Computed values

- tetragonal LiAgGa₂Te₄ (I4̄), [110] axis strained uniaxially by +1.2%: HSE calculated band gap 1.89 eV
- tetragonal ordered Sc₀.₂₅Ga₀.₂₅Al₀.₅N (P4̄2m): SCAN+rVV10 calculated band gap 3.43 eV
- LaAsO4 (I41/amd): HSE highest zone-centre vibration of the computed cell 872.1 cm⁻¹
- tetragonal BaAuIn₃ (I4mm), under biaxial strain of -2% in the (110) plane: HSE (remark: without LO-TO splitting) highest zone-center phonon 155 cm⁻¹